First-principles data

Formula & Space group & Functional & Real permittivity ε′ at 633 nm & Imaginary dielectric function ε$_2$(633 nm) \\
\hline
C$_3$NO$_4$Sc$_8$ & R$\bar{3}$m, #166 & r2SCAN & 7.8 & 3.2 \\
Nb3Ag & Cmmm & r2SCAN & -9.9 & 28 \\
Bi$_2$Pt$_3$S$_2$ & I2$_1$3, #199 & r2SCAN & 3.7 & 17 \\
In$_5$PtY$_3$ & P$\bar{6}$2m, #189 & r2SCAN & 2.6 & 26 \\
In$_2$Pd$_2$RhSnY$_3$ & Amm2, #38 & r2SCAN & 5.0 & 17 \\
FeGe & Pnma & r2SCAN & 0.33 & 20 \\
Au$_3$Sn$_2$Sr & C2/m, #12 & r2SCAN & -7.3 & 22 \\
Ca$_2$Pt$_4$Sn$_3$Zn & P$\bar{4}$m2, #115 & r2SCAN & -9.4 & 9.7 \\
Ti4CuZnN2 & P-6m2 & r2SCAN & 2.0 & 17 \\
Cu3Ag2In8 & Cmmm & r2SCAN & -30 & 24 \\
Ca5(PO4)3 & P63/m & r2SCAN & 3.1 & 0.02 \\
IrNdSi & P2$_1$3, #198 & r2SCAN & 2.7 & 23 \\